First-principles data

When P substituting for Ni at the Σ7 (321)[-111] symmetric tilt grain boundary in CsCl-type NiAl (most stable site, one solute atom per 0.92 nm²) is calculated with r2SCAN meta-GGA, the distance from the P solute to the nearest Ni atom is 2.28 Å, the distance from the P solute to the nearest Al atom is 2.41 Å and the site volume of the P solute from Voronoi tessellation is 13.7 Å3.

When the reaction Si2H6(g) → SiH3* + SiH3* (dissociative adsorption; SiH3 goes to the Ge adatom and SiH3 to the Ge rest atom) at an adatom and the nearest rest atom (bare Ge and bare Ge) on clean Ge(111)-2×2 with adatoms (1.66 nm² cell) is calculated with r²SCAN+rVV10 (remark: this method missed its lab check on barriers), the ΔE‡ (from the adsorbed state) is 0.78 eV, the energy of the transition state above the separated reactants is 0.43 eV, the reverse activation barrier E<sub>a</sub>(rev) is 1.74 eV and the E<sub>a</sub>,overall (largest energy increase from any state to a later one) is 0.78 eV.

We ran r²SCAN ΔSCF on r²SCAN+rVV10 geometries on a Br atom (bonded to Al) of intact adsorbed AlBr3 on bare Cu(111) slab (coverage 1.14 per nm²) (remark: its lab check passed, but had no case like this) and found that its BE(Br 3d5/2) relative to the Fermi edge with single-line experimental calibration is 68.99 eV.

We ran r2SCAN meta-GGA on the 36 Ga atoms in amorphous In-Ga oxide (In:Ga = 1:1) (defect-free, quenched sample 3) (remark: not checked against measurements; a learned potential made the glass) and found that its mean initial-state Ga 1s BE shift of the 23 atoms with 4 O nearest neighbors (vs. the overall Ga mean) is 0.03 eV and its mean initial-state Ga 1s BE shift of the 11 atoms with 5 O nearest neighbors (vs. the overall Ga mean) is -0.04 eV.

When the reaction Mo((CH3)3CN)* → Mo* + (CH3)3CN* on Mo/N-terminated β-Mo2N(001) is calculated with rev-vdW-DF2 (remark: this method puts whole depositions too far uphill; the program warned about an electronic state), the reaction energy with each species adsorbed separately is 0.34 eV.

We ran ωB97M-V//r²SCAN+rVV10 on the etch reaction ZrF4(s) + 2 PMe3(g) → ZrF4(PMe3)2(g) of solid ZrF<sub>4</sub> (space group C2/c) (remark: only r2SCAN+rVV10 has a lab check's verdict) and found that its net reaction energy per atom removed is 1.05 eV.

When interstitial Co in m-hafnia is calculated with r2SCAN meta-GGA (remark: a lower state may be missing), the unpaired electron number in the q = +4 state is 3, the unpaired electron number in the q = +3 state is 2, the unpaired electron number in the q = +2 state is 1, the unpaired electron number in the q = 0 state is 1, the unpaired electron number in the q = -1 state is 0.0 and the μ_Co in the PAW sphere at defect charge state q = +4 is 2.08 μB.

We ran HSE06 on r²SCAN geometries on a Ga atom (neighbours O at 1.87, 1.88, 1.93, 1.98 and 2.02 Å; nearest metal Ga at 2.82 Å; 2.64 Å from the defect) at interstitial H (charge +1; as a hydroxyl; nearest metals Ga at 2.5 Å, Ga at 2.6 Å, Ga at 2.9 Å, Ga at 3.0 Å and Ga at 3.3 Å) in amorphous Ga<sub>2</sub>O<sub>3</sub> (remark: such values missed their lab check; a learned potential made the glass) and found that its ⁷¹Ga NMR quadrupolar coupling parameter C_Q is -13.8 MHz and its η (EFG) is 0.11.

We ran r²SCAN+rVV10 on a top Mg atom (originally bonded to 5 Cl) carrying 2 CH3 (the surface has 2 Cl fewer) on MgCl2(10-14) (1.56 nm² cell) and found that its Bader atomic charge of Mg is 1.72 e, its total ligand charge from Bader analysis is -1.67 e, its outward shift of the Mg atom is -0.10 Å, its bond length from the Mg atom to its nearest bonded surface atom is 2.41 Å and its number of unbroken bonds between the Mg atom and the surface is 3.

When an isolated pair of neutral Be and Ir atoms (lowest electronic state found, head-on collision, by centre-of-mass energy) is calculated with scalar-relativistic r²SCAN (remark: not checked against measurements), the apsis of the collision at 300 eV is 0.583 Å, the apsis of the collision at 1000 eV is 0.3912 Å and the apsis of the collision at 3000 eV is 0.2506 Å.

When one F atom replacing one O atom in a-InGaZnO<sub>4</sub> cooled at a rate of 3 K ps⁻¹ (at an O site originally bonded to Ga at 1.85 Å, Zn at 2.03 Å, Zn at 2.07 Å, Zn at 2.09 Å) is calculated with HSE06 hybrid DFT (remark: a learned potential made the glass; not checked against measurements; one site in one model), the charge-state transition level (+/-) under the CBM is -0.82 eV.

We ran harmonic transition-state theory on rev-vdW-DF2 on the reaction SiH2Cl* → SiH2* + Cl* on Si-terminated MnP-type RhSi(011) (axes b < a < c) (remark: this method missed its lab check on barriers) and found that its log10(k<sub>1</sub>/s⁻¹), forward step, T = 200 °C is 11.8, its log10(k<sub>1</sub>/s⁻¹), forward step, T = 300 °C is 12.0, its log10(k<sub>1</sub>/s⁻¹), forward step, T = 400 °C is 12.1 and its log10 of the backward rate constant in site⁻¹ s⁻¹ at 300 °C and unit coverages is 10.1.